DFT results

Eu2HfO6Ti in Fm-3m / PBE+U / total magnetic moment per atom: 1.40 μ_B/atom
D03 AlFe3 / GGA-PBE / total magnetic moment per atom: 1.49 μ_B/atom [experiment: saturation moment per atom 1.3 μB]
BaBiMn2Sb in P3m1 / RPBE / total magnetic moment per atom: 0.00 μ_B/atom
Fe2NiPt in P2/m / WC / total magnetic moment per atom: 1.63 μ_B/atom
CFe2 in Pnnm, (100) in-plane biaxial strain of +1.5% / GGA-PBEsol / total magnetic moment per atom: 1.05 μ_B/atom [experiment: unstrained CFe2 (ε): saturation moment per atom 1.15 μB]
Al2Eu5Sb6 in Pbam / PBE+U / total magnetic moment per atom: 2.69 μ_B/atom
MoO6V3 in R3, +2.4% strain along the [0001] axis, no transverse cell relaxation / GGA-PBE (remark: doubtful) / total magnetic moment per atom: 0.31 μ_B/atom
FeMn2Ni3 in P4mm / DFT-LDA (remark: doubtful) / total magnetic moment per atom: 0.11 μ_B/atom